According to r²SCAN on HSE06 geometries, N incorporated on the O sublattice next to Sb incorporated on the Sn sublattice (N_{O}–Sb_{Sn}) in rutile stannic oxide in No. 136 (charge +1, spin 1/2, about Cs symmetry, nucleus: Sn with 5 O at 2.02 to 2.07 Å and 1 N at 2.14 Å, 2.14 Å from the atom with the most spin) (remark: the isotropic part lacks core polarization) has a Fermi contact term of the ¹¹⁹Sn hyperfine interaction of 243 MHz and an anisotropic ¹¹⁹Sn hyperfine coupling constant b (A∥ = a + 2b) of 9.09 MHz.